Er2SiAt2 (P-3m1) / r2SCAN+rVV10 / conduction-band effective mass: 0.31 mₑ
ScCoRuGe (F-43m) / r2SCAN / reflectivity at 450 nm: 51 % / reflectivity at 550 nm: 44 % / reflectivity at 633 nm: 52 % / reflectivity at 650 nm: 53 %
Y$_{6}$CuSb$_{2}$ (P$\bar{6}$2m, No. 189), 121Sb Mössbauer spectrum / r2SCAN+rVV10 / chemical isomer shift of antimony with respect to InSb: 1.76 mm/s / Sb quadrupole interaction eQV_zz: 1.21 mm/s / V$_{zz}$ at the Sb nucleus: -2.75 ×10²¹ V/m² / η$_{Q}$(Sb): 0.00
MnFeIr$_{6}$ (P4/mmm, No. 123) / r2SCAN / bulk modulus B$_{0}$: 295 GPa
Y$_{4}$CuIn (C2/c, No. 15) / r2SCAN / net magnetic moment μ: 0.09 μB per atom
C6H8N2O3 (P-1) / HSE06 / calculated lowest direct bandgap: 3.97 eV / calculated E$_{gap}$ with SO coupling: 3.96 eV
CoRhIO6 (P-31c) / r2SCAN / hole eff. mass (ab plane): 5.5 mₑ / m$_{h}$* (∥ c): 4.5 mₑ
HfNbAg (P4/nmm, No. 129) / r2SCAN / imaginary dielectric function ε$_{2}$ (interband only) at 3 eV: 16 / imaginary dielectric function ε$_{2}$ (interband only) at 5 eV: 9.6
CaPt$_{2}$GaGe (P4/nmm, No. 129) / r2SCAN / resistivity–mean free path product along the worst axis: 34.2 ×10⁻¹⁶ Ω m²
C$_{9}$H$_{18}$ClNO$_{2}$ (P2$_{1}$, No. 4) / r2SCAN+rVV10 / volume: 8.3 Å³ per atom
Mg$_{2}$(AsO$_{4}$)F (Cc, No. 9) / r2SCAN / avg. Bader vol. (Mg): 4.9 Å³ / avg. Bader vol. (As): 7.3 Å³ / avg. Bader vol. (O): 15.3 Å³ / avg. Bader vol. (F): 14.9 Å³
Co2PdSe6 (C2/m) / r2SCAN+rVV10 / imaginary dielectric function ε$_{2}$ (interband only) at 0.5 eV: 19 / imaginary dielectric function ε$_{2}$ (interband only) at 0.75 eV: 16 / imaginary dielectric function ε$_{2}$ (interband only) at 1 eV: 19 / imaginary dielectric function ε$_{2}$ (interband only) at 1.25 eV: 26 / imaginary dielectric function ε$_{2}$ (interband only) at 1.5 eV: 23 / imaginary dielectric function ε$_{2}$ (interband only) at 2 eV: 18
Cs$_{2}$CoPt$_{2}$Se$_{4}$ (Fmmm, No. 69) / r2SCAN+rVV10 / energy separation to the next valence band of the same spin: 0.16 eV
MnPd$_{8}$Bi$_{2}$ (Immm, No. 71) / r2SCAN / ω$_{p}$: 3.49 eV / rms Fermi velocity ⟨v_F²⟩^(1/2): 4.94 ×10⁵ m/s / resistivity–mean free path product (ρλ): 21.4 ×10⁻¹⁶ Ω m² / smallest principal plasma frequency: 2.88 eV / largest principal plasma frequency: 4.19 eV / resistivity–mean free path product along the best axis: 14.8 ×10⁻¹⁶ Ω m²
Gd$_{3}$CI$_{3}$ (P2$_{1}$/m, No. 11) / r2SCAN+rVV10 / V$_{zz}$ at the C nucleus: 0.44 ×10²¹ V/m² / η$_{Q}$(C): 0.91
Hg3GeTe2F6 (C2/m) / HSE06 / calculated lowest direct bandgap: 3.36 eV / calculated E$_{gap}$ with SO coupling: 3.07 eV / calculated E$_{g}$^dir (with SOC): 3.28 eV
SrAgMgF$_{6}$ (P4$_{2}$nm, No. 102) / r2SCAN / net magnetic moment μ: 0.00 μB per atom
Ti$_{4}$AgC$_{3}$ (P6$_{3}$/mmc, No. 194) / r2SCAN / nearest-neighbour bond length d(Ti–C): 2.06 Å / nearest-neighbour bond length d(Ti–Ag): 2.96 Å
Au$_{3}$NbTe$_{2}$Se$_{2}$ (Cmm2, No. 35) / r2SCAN+rVV10 / calculated E$_{g}$^dir (with SOC): 1.32 eV
Mg$_{4}$Ir$_{2}$AlSi (P$\bar{6}$m2, No. 187) / r2SCAN / bare intraband plasma frequency ħω_p: 5.18 eV / unscreened plasma energy (minimum over polarisation directions): 1.82 eV / lowest plasmon energy: 16.21 eV / absorptance averaged over the solar spectrum in the opaque limit: 48 % / visible transmittance T$_{vis}$ at a film thickness of 10 nm: 32 % / spectral extent of optical hyperbolicity: 0.06 eV
RbSr2SbCl8 (P2/m) / r2SCAN+rVV10 / magnitude of the Sr quadrupole coupling constant: 33.5 MHz / frequency of the uppermost Sr NQR line: 5.50 MHz / V$_{zz}$ at the Sb nucleus: 6.01 ×10²¹ V/m² / η$_{Q}$(Sb): 0.14 / magnitude of the Sb quadrupole coupling constant: 78.9 MHz / frequency of the uppermost Sb NQR line: 23.6 MHz
MnRu$_{5}$Ga$_{4}$ (P4/mmm, No. 123) / r2SCAN / volume: 13.4 Å³ per atom
NaCaMgFeSi4O12 (C2) / r2SCAN+U / calculated lowest direct bandgap: 3.14 eV
Zr$_{2}$Zn$_{3}$Al$_{3}$ (Pmmm, No. 47) / r2SCAN / second-order elastic constant C$_{44}$: 91.3 GPa / second-order elastic constant C$_{55}$: 88.6 GPa / second-order elastic constant C$_{66}$: 87.1 GPa
Pd12PtCu3 (P4/mmm) / r2SCAN / formation energy: -0.05 eV per atom
Cs5NbS4F2 (Amm2) / r2SCAN+rVV10 shifted to the HSE06 gap / direct absorption edge (α = 1 μm⁻¹): 3.77 eV / calculated energy difference ΔE (absorption onset minus band gap): 0.02 eV / direct absorption edge (α = 10 μm⁻¹): 3.83 eV / direct contribution to the absorption coefficient at 589 nm: 0.00 per μm / ideal solar cell efficiency for a 0.5 μm thick absorber with direct absorption only: 0.4 %
Pd5Si (C2/m) / r2SCAN / rigidity modulus: 45.5 GPa / Young's modulus: 126 GPa / Poisson's coefficient ν: 0.38 / mass per unit volume: 10.6 g cm⁻³ / inverse volume compressibility: 174 GPa / universal elastic anisotropy (A$_{U}$): 1.8 [observed: Pd5Si (monoclinic, P21): density 10.76 g/cm³ (calculated from X-ray cell)]
Sc$_{2}$GeTe (R$\bar{3}$m, No. 166) / r2SCAN / rigidity modulus: 45.4 GPa / Young's modulus: 113 GPa / Poisson's coefficient ν: 0.24 / mass per unit volume: 5.15 g cm⁻³ / inverse volume compressibility: 71.8 GPa / universal elastic anisotropy (A$_{U}$): 0.46
Ca2Rh3Ga5 (Ibam) / r2SCAN / C$_{abs}$/V of a small sphere in water (400–700 nm): 20 μm²/μm³ / C$_{abs}$/V of a small sphere in water (700–1350 nm): 6.1 μm²/μm³
Ba3TiMoO8 (R3m) / r2SCAN / nearest-neighbour bond length d(Mo–O): 1.75 Å / nearest-neighbour bond length d(Ti–O): 1.81 Å / nearest-neighbour bond length d(Ba–O): 2.57 Å
C$_{15}$H$_{20}$N$_{4}$ (C2/m, No. 12) / r2SCAN+rVV10 shifted to the HSE06 gap / direct absorption edge (α = 1 μm⁻¹): 3.75 eV / calculated energy difference ΔE (absorption onset minus band gap): 0.06 eV / direct absorption edge (α = 10 μm⁻¹): 6.37 eV / direct contribution to the absorption coefficient at 589 nm: 0.00 per μm / ideal solar cell efficiency for a 0.5 μm thick absorber with direct absorption only: 0.4 %
Zr$_{2}$Ni$_{6}$Ge (P$\bar{3}$m1, No. 164) / r2SCAN / bulk modulus B$_{0}$: 186 GPa